Calculated properties

Task: estimate the r²SCAN-D4//ωB97X-D3(BJ) result for the gas-phase ion-pair formation e⁻ + In(NMe2)2 → In(NMe2)⁺ + NMe2⁻ + e⁻ (remark: not checked against measurements).
Answer: thermochemical threshold energy at 0 K 7.03 eV

Q: What does LAK on r²SCAN geometries give for a Ga atom (bonded to 5 O; to 4 O without the defect; 3.98 Å from the defect) at interstitial H (charge -1; as H on metal; nearest metals Zn at 1.6 Å, In at 2.0 Å, In at 3.3 Å, Ga at 3.4 Å and In at 3.6 Å) in non-crystalline In–Ga–Zn oxide with [In]:[Ga]:[Zn] = 2:2:1 (remark: such values missed their lab check; a learned potential made the glass; usually not the lowest form at this charge; includes a lasting rearrangement of the glass)?
A: The quadrupole coupling C_Q of ⁷¹Ga is 8.3 MHz.

Q: What does r2SCAN give for an O atom (bonded to 1 In and 2 Zn at 1.90 to 2.01 Å) in InGaZnO4 in a low-density amorphous state at 4.75 g/cm³ (non-defective cell, melt-quench realization 2) (remark: such values missed their lab check; a learned potential made the glass)?
A: The quadrupole coupling C_Q of ¹⁷O is 4.02 MHz and the field-gradient asymmetry η is 0.61.

Task: estimate the PBEsol + non-self-consistent spin-orbit coupling on rescaled r²SCAN geometries result for an isolated 0.85 nm thick (0001) slab of Ru (ruthenium) (P6_3/mmc, #194) (4-atomic-layer film with current flowing along [11-20] at 300 K) (remark: not checked against measurements).
Answer: ballistic conductance per width (Fermi level shifted by -0.2 eV) 19.8 G₀/nm, ballistic conductance per width (Fermi level shifted by -0.1 eV) 19.6 G₀/nm, ballistic conductance per width (Fermi level shifted by +0.1 eV) 19.9 G₀/nm and ballistic conductance per width (Fermi level shifted by +0.2 eV) 17.6 G₀/nm

Q: What does r²SCAN+rVV10 give for polar orthorhombic (Pca21) ZrO2 with Y on 6.25% of the cation sites and Nb on 6.25% of the cation sites ((001) film with ε_xx = ε_yy = -2% in the film plane, one Zr28Y2Nb2O64 SQS supercell, homogeneous reversal via space group Pbcm, O atoms traversing the cation planes)?
A: The mean travel of the anions relative to the cations is 0.684 Å and the effective charge of an anion over its travel is -1.95 e.

Q: What does r²SCAN+rVV10//rev-vdW-DF2 give for the elementary step CH3Br* → CH3* + Br* over the silicon-terminated (021) facet of C49-phase TiSi2 (axis convention a < c < b) (remark: not checked against measurements)?
A: The reaction energy (each species adsorbed separately) is -2.51 eV.

Task: estimate the scalar-relativistic r²SCAN result for the B–Pt pair (neutral atoms, isolated) (lowest-energy state found, ratio of the interatomic potential to the unscreened nuclear repulsion) (remark: not checked against measurements).
Answer: screening function (0.5 Å apart) 0.0545, screening function (0.6 Å apart) 0.0369 and screening function (0.7 Å apart) 0.0250

Q: What does B2GP-PLYP-D3(BJ)//ωB97X-D3(BJ) give for the gas-phase dissociation Mo(PhEt)2 → Mo(PhEt) + PhEt (PhEt: ethylbenzene) (remark: not checked against measurements)?
A: The bond dissociation energy at 0 K is 3.99 eV.

Q: What does r²SCAN+rVV10 give for BH3 adsorbate on a clean TiO2(101) substrate (anatase phase) (molecular adsorbate, areal density 0.86 nm⁻²)?
A: The net Bader charge on the adsorbate is 0.19 e and the vacuum level shift on adsorption is 0.39 eV.

Task: estimate the harmonic transition-state theory on RPBE//rev-vdW-DF2 result for scission of surface-bound N2 to 2 surface-bound N atoms on the Ni/Si termination of NiSi(111).
Answer: log10 of the backward rate constant in s⁻¹ (300 °C, per site at unit coverages) -5.9 and log10 of the reaction probability per collision from the gas (300 °C) -18.0

Q: What does scalar-relativistic ωB97M-V give for an isolated pair of neutral Nb and In atoms (lowest electronic state found, head-on collision, by centre-of-mass energy) (remark: not checked against measurements)?
A: The distance of closest approach (at 1 eV) is 2.155 Å, the distance of closest approach (at 3 eV) is 2.025 Å, the distance of closest approach (at 10 eV) is 1.776 Å, the distance of closest approach (at 30 eV) is 1.504 Å, the distance of closest approach (at 100 eV) is 1.199 Å and the distance of closest approach (at 300 eV) is 0.937 Å.

Task: estimate the RPA@PBEsol//r²SCAN+rVV10 result for MoO2Cl2 on the hydroxylated (001) facet of monoclinic-phase HfO2 bearing 7.6 bridging OH nm⁻² (molecular adsorbate, areal density 0.95 nm⁻²) (remark: not checked against measurements).
Answer: adsorption energy (negative if bound) -1.81 eV

Q: What does optB88-vdW//r²SCAN+rVV10 give for a full inhibitor layer of butyl(dimethylamino)dimethylsilane (bound by SiMe2(nBu)(NMe2) → SiC8H20N* + ½ H2) on clean W(110) (lateral cell area 1.48 nm², 2.0 molecules per square nanometre) (remark: r2SCAN+rVV10 missed its lab check on layers' densities and losses)?
A: The mean reaction energy per molecule is -1.34 eV and the reaction energy of putting back the most weakly held molecule is -0.86 eV.

Q: What does HSE06 give for Mn on Zr's site in monoclinic ZrO2 (P21/c) (in its lowest form at each charge) (remark: the supercell may bias an open shell's anisotropy; not checked against measurements)?
A: The lowest principal value of the elastic dipole (positive if it expands the crystal) (charge -1, Fermi level at the valence band top) is -6.6 eV, the middle principal value of the elastic dipole (positive if it expands the crystal) (charge -1, Fermi level at the valence band top) is 0.0 eV and the highest principal value of the elastic dipole (positive if it expands the crystal) (charge -1, Fermi level at the valence band top) is 1.3 eV.

Task: estimate the r²SCAN+rVV10//rev-vdW-DF2 result for the reaction Nb(CH3)3Cl2(g) + 37/4 SiH2Cl2(g) → NbSi2(s) + 17/4 SiCl4(g) + 3 SiH3CH3(g) + 3 H2(g) + 7/2 HCl(g) (remark: this method missed its lab check, putting depositions too far uphill).
Answer: electronic reaction energy -1.14 eV, reaction free energy with each gas at 1 bar (200 °C) -2.35 eV, reaction free energy with each gas at 1 bar (300 °C) -2.58 eV and reaction free energy with each gas at 1 bar (400 °C) -2.80 eV

Task: estimate the r²SCAN+rVV10 result for near-interface Si dangling bond (back bonds: 2 N, 1 O) in Si4O5N2 on Si(001) (1.9 Å into the amorphous Si4O5N2 from interface 1, total charge 0, reaction: Si-H + NH3 → Si-NH2 + H2) (remark: one path at one site in one model; an end point may not be fully relaxed; the path dips below its start; not checked against measurements).
Answer: reaction energy (final less initial state) -0.12 eV

Task: estimate the r²SCAN + a Boltzmann size-effect model result for Cu (copper) ((110) surface orientation, in-plane transport direction orthogonal to [1-10], no grain boundaries, purely diffuse surface scattering) (remark: not checked against measurements).
Answer: square-wire resistivity at 295 K (5 nm wide) 16.2 μΩ cm, square-wire resistivity at 295 K (10 nm wide) 8.94 μΩ cm and square-wire resistivity at 295 K (20 nm wide) 5.25 μΩ cm

Q: What does vdW-DF2 give for atomic Cl adsorbed on clean Ti(0001) (adsorbate loading of 0.84 per nm²) (remark: the same calculation in r2SCAN+rVV10 missed its lab check)?
A: The adsorption energy (negative if bound) is -4.77 eV and the adsorption energy (against half a free Cl2 molecule) is -3.64 eV.

Q: What does PBE0-D3(BJ)//ωB97X-D3(BJ) give for the gas-phase reaction Hf(CH3)2Cp2 + SiH3OH → Hf(OSiH3)(CH3)2Cp + CpH (second reactant: a molecular model of a lone silanol, in its smallest model; surface modeled: silica) (remark: not checked against measurements)?
A: The reaction enthalpy at 298 K is -4.6 kJ/mol.

Task: estimate the r²SCAN-D4//ωB97X-D3(BJ) result for the gas-phase ionizing electron–Ta(CF3)F4 collision yielding F + Ta(CF3)F3⁺ + 2e with the ion in a rearranged structure (remark: not checked against measurements).
Answer: thermochemical threshold energy at 0 K 12.79 eV

Q: What does transition-state theory on r²SCAN-D4//PBE0-D3(BJ) give for the gas-phase reaction SiH(NMe2)3 + NH3 → SiH(NH2)(NMe2)2 + HNMe2 (remark: not checked against measurements; the barrier from the reactants' complex may be much higher)?
A: The log10 of the rate per molecule in s⁻¹ under 100 Pa of the co-reactant (200 °C) is -9.3, the log10 of the rate per molecule in s⁻¹ under 100 Pa of the co-reactant (300 °C) is -7.4 and the log10 of the rate per molecule in s⁻¹ under 100 Pa of the co-reactant (400 °C) is -6.1.

Q: What does r²SCAN+rVV10 give for orthorhombic Pca2_1 HfO2 with Gd and Ti on 12.5% and 6.25% of the cation sites and compensating V_O on 3.12% of the O sites (σ = 0, Hf26Gd4Ti2O62 SQS (one configuration), lowest path found for P reversal of 32 f.u., no constraint on the path) (remark: the polar phase is strongly distorted; 4f levels left out)?
A: The volume per cation site (at the transition state) is 34.01 Å³ and the computed band gap (at the transition state) is 3.4 eV.

Q: What does binary-encounter-Bethe (BEB) theory on Hartree-Fock orbitals with an ωB97M-V threshold give for gaseous HCNH (name: iminomethyl radical) (remark: not checked against measurements)?
A: The electron-impact ionization rate coefficient (Maxwellian electrons, kT = 2 eV) is 1.3e-16 m³/s, the electron-impact ionization rate coefficient (Maxwellian electrons, kT = 3 eV) is 9.1e-16 m³/s, the electron-impact ionization rate coefficient (Maxwellian electrons, kT = 5 eV) is 5.5e-15 m³/s and the electron-impact ionization rate coefficient (Maxwellian electrons, kT = 10 eV) is 2.8e-14 m³/s.

Q: What does HISS give for a trivalent silicon center bonded to two Si and one Ge near the boundary between nitrided SiO2 and Si0.75Ge0.25(110) biaxially strained to match silicon (0.6 Å into the Si0.75Ge0.25 from interface 1, total charge 0, reaction: Si• + H2 → Si-H + H) (remark: one path at one site in one model; the released atom ends up bonded, not free; an end point may not be fully relaxed; more than one step, with one saddle converged; the same calculation in HSE06 missed its lab check)?
A: The forward barrier is 1.03 eV.